Simulation summary

r²SCAN+rVV10 run on TiGe (titanium germanide) (space group Pnma), (001) face finished: surface energy per unit area = 1.57 J/m²